DFT results

adsorbate-free Ta(110), surface Ta atom (bonded to 10 Ta, and to O and C of the adsorbate; level with the adsorbate-free surface's top heavy atom) beside reacted acetic acid (split into C2H3O (on Ta) and OH (on Ta)), adsorbed at a surface density of 0.81 × 10¹⁴ per cm²
functional: r²SCAN+rVV10
remark: other products may be lower
minimum Ta–Ta bond length: 2.78 angstrom
Ta-Ta bond length (max): 3.38 angstrom
bond length between surface Ta and adsorbate O: 2.18 angstrom
bond length between surface Ta and adsorbate C: 2.26 angstrom